First-principles data

PBEsol on r2SCAN+rVV10 geometries run on free-standing (-111) slab of monoclinic (P21/c) Hf0.5Zr0.5O2 with 6 cation layers, Hf/Zr alternating planes, non-passivated, 2 Sm_Hf and 1 V_O in each 44 Å² cell, dopants placed in the second cation layer (remark: not checked against measurements; includes a move of the O vacancy to the surface) finished: solution energy of Sm taking up bixbyite Sm2O3 and giving off monoclinic HfO2 = 0.240 eV per Sm, change in the vacuum level difference across the slab relative to the undoped slab (surface closer to the dopants minus surface farther away) = -0.24 eV
r2SCAN+rVV10 run on suspended 6-cation-layer-thick TiO2 membrane cut parallel to the (101) plane of anatase (I41/amd), p(2×1), clean surfaces, 2 substitutional Sm at Ti sites with 1 O vacancy per 39 Å² cell, dopants in the surface cation layer (remark: not checked against measurements) finished: solution energy (taking up bixbyite Sm2O3 and giving off rutile TiO2) = 0.508 eV per Sm, change in the vacuum level difference across the slab relative to the undoped slab (surface closer to the dopants minus surface farther away) = -1.53 eV